| Crystal | Space group | System | Theory | E_f [eV/atom] | experiment |
|---|---|---|---|---|---|
| Ca16TiGe15N32 | I-4 | - | r2SCANh | -0.84 | - |
| rock-salt HgO | Fm-3m | - | r²SCAN | -0.24 | HgO (montroydite, Pnma): formation enthalpy = -21.71 kcal/mol, or -0.4707 eV/atom (red form) |
| Ir19La5P12 | P-62m, #189 | - | GGA-PBEsol | -0.83 | - |
| cobalt blue (Al2CoO4) | - | - | r2SCAN+rVV10 | -2.78 | formation enthalpy = -1947 kJ/mol (298 K) |
| Sn3Ag8GeTe4S8 | Fmm2, #42 | no spin | r2SCAN+rVV10 | -0.23 | - |
| InLa2O2 | Cmcm, #63 | no spin | r²SCAN | -2.62 | - |
| Al5Mo | P6_322, #182 | - | r²SCAN | -0.27 | - |
| GaNaTe2 | I-42d, #122 | - | r2SCAN+rVV10 | -0.69 | - |
| Ti4N | Cmmm, #65 | - | r2SCAN+rVV10 | -0.87 | - |
| GaHg2CuTe4 | I-4, #82 | - | r²SCAN | -0.27 | - |
| GaNb5Si2 | I4/mcm, #140 | - | r²SCAN | -0.66 | - |
| MgAg2GeTe4 | I-42m, #121 | - | HSE06+D3 | -0.27 | - |
| W16ZnSr7O48 | Cm, #8 | - | r2SCAN+U | -2.40 | - |
| Sb4Te3S3 | Pmc2_1, #26 | - | r2SCAN+rVV10 | -0.18 | - |
| CaRh2Ge2 | I4/mmm | - | r²SCAN | -0.87 | - |
| Cu2SeCl | I-42d, #122 | - | HSE06+D3 | -0.27 | - |
| MnSiO3 | C2/c, #15 | - | r2SCAN+U+rVV10 | -2.69 | MnSiO3 (P-1): formation enthalpy = -301.3 kcal/mol (291 K, crystalline) |
| zinc-blende ZnS | - | - | optB86b-vdW | -0.85 | formation enthalpy = -49.2 kcal/mol (zinc blende, 298 K) |
| TaTl3Te4 | I-43m, #217 | - | r²SCAN | -0.40 | - |
| SnZrO4 | P2/c, #13 | - | HSE | -2.60 | - |
| Sr2InGe3 | P3m1 | - | r²SCAN | -0.52 | - |
| Fe2GaO5B | Pbam, #55 | - | r2SCAN+U | -2.04 | - |
| InCaBr3 | Cmcm, #63 | - | r2SCAN+rVV10 | -1.68 | - |
| FeCe3C3 | Cmcm, #63 | - | r²SCAN | -0.24 | - |